First-principles data

formula  space group  theory  remark  V/N [Å3/atom]
Rh2FeNb3  P4/mmm, No. 123  DFT-HSE06  doubtful  15.4